Simulation summary

When a film, in (010) orientation, of Sc₆Au₅Ag (about 7 Å thick ({110} on the underlying cubic axes), with Cu for the outermost Au) is calculated with HSE06 hybrid DFT, the electron work function is 3.34 eV.
We ran HSE06 hybrid DFT on an Y₂Hf₂Ir₃(101̄1) slab in R3̄m, no. 166 (3.9 Å film) and found that its electron work function is 2.70 eV.
When a Sr₃AgIn(001) slab in Cmcm, no. 63 (5.6 Å film) is calculated with r2SCAN meta-GGA, the electron work function is 2.72 eV.
When a VWTaC₃(112̄0) slab in P3m1, no. 156 (4.6 Å film) is calculated with r2SCAN meta-GGA, the electron work function is 4.43 eV.
We ran DFT (PBEsol) on a CaPd₄Ga₂Al(101̄0) slab in R3̄m, no. 166 (5.0 Å film) and found that its electron work function is 3.98 eV.
When the (100) surface of LaScP in I4/mmm (8.3 Å film) is calculated with r2SCAN meta-GGA, the electron work function is 2.98 eV.
When a film, in (101̄0) orientation, of TiPdIn (about 8 Å thick, with Ga for the outermost In) is calculated with HSE06 hybrid DFT, the electron work function is 4.81 eV.
We ran r2SCAN meta-GGA on an IrNi₂Sb₆(101̄0) slab in P3̄1m, no. 162 (11.5 Å film) and found that its electron work function is 4.62 eV.
When the (100) surface of SrRuSb2 in P4/nmm (10.9 Å film) is calculated with v2-sregTM, the electron work function is 4.00 eV.
When As_Se (q = 0) in a sheet of AsSeCl (36-atom cell) is calculated with DFT-LDA (remark: doubtful), the electron work function is 5.75 eV.
We ran HSE06 hybrid DFT on a MoCo₃Al₂(101) slab in P4/mmm, no. 123 (5.2 Å film) (remark: doubtful) and found that its electron work function is 4.03 eV.
We ran DFT (PBEsol) on a Ta₂W₂C₃Si(010) slab in C2/m, no. 12 (6.1 Å film) and found that its electron work function is 4.67 eV.
When the (10-10) surface of Li2NbF6 in P-31m (12.8 Å film) is calculated with HSE06 hybrid DFT, the electron work function is 3.09 eV.
We ran r2SCAN meta-GGA on an YAu₂(001) slab in I4/mmm, no. 139 (17.9 Å film) and found that its electron work function is 4.64 eV.
When a CoPt₄Cu₅(100) slab in P1̄, no. 2 (8.5 Å film) is calculated with vdW-DF-C09, the electron work function is 5.09 eV.
We ran DFT (PBEsol) on a Nb₅Al₃(101) slab in I4/mcm, no. 140 (9.1 Å film) and found that its electron work function is 4.23 eV.
We ran v2-sregTM on an AuBi(110) slab in Fm3̄m, no. 225 (18.6 Å film) and found that its electron work function is 4.47 eV.
We ran r2SCAN meta-GGA on a film, in (100) orientation, of ScHfCu (about 8 Å thick, with Li for the outermost Cu) (remark: doubtful) and found that its electron work function is 3.17 eV.
We ran TM on a NaPoSe₂(101) slab in I4₁/amd, no. 141 (10.7 Å film) and found that its electron work function is 3.86 eV.
When a film, in (100) orientation, of Au₂InSn (about 8 Å thick ({11-20} on the underlying hexagonal axes)) is calculated with rVV10, the electron work function is 4.58 eV.
We ran r2SCAN+D3(BJ)-ATM on the (100) surface of CaMg2Cu2 in I4/mmm (4.2 Å film) (remark: doubtful) and found that its electron work function is 3.33 eV.
When a MgNbOsGa(110) slab in F4̄3m, no. 216 (19.9 Å film) is calculated with r2SCAN meta-GGA, the electron work function is 4.22 eV.
When a Ti₃MoC₄(010) slab in C2/m, no. 12 (4.6 Å film) is calculated with HSE06 hybrid DFT, the electron work function is 4.14 eV.
We ran r2SCAN meta-GGA on a Cu₅Zn₂Al(100) slab in I4/mmm, no. 139 (9.3 Å film) and found that its electron work function is 4.56 eV.